Simulation summary

A neutral N vacancy defect (v_N) (next to 2 Hf and 4 Ti) in ordered Hf0.5Ti1.5CN (P4/mmm, #123) (32-site supercell, all Δμ = 0 relative to the elemental phases) was studied in vdW-DF3-opt2 (remark: doubtful: it includes the strain energy of another functional's geometry), where its formation energy equals 3.45 eV. Within DD-RSH-CAM, a neutral Cd vacancy in MgCdHgTe3 (P-4m2) (24-atom cell) (remark: doubtful: the moment doesn't fit the electron count, so bands are partly filled on this k-mesh) is found to have a calculated widest gap near the Fermi level of 0.889 eV, a calculated gap between filled and empty levels of 0.000 eV, a net spin moment of the cell of 0.750 μB and a largest spin moment on one atom of 0.218 μB.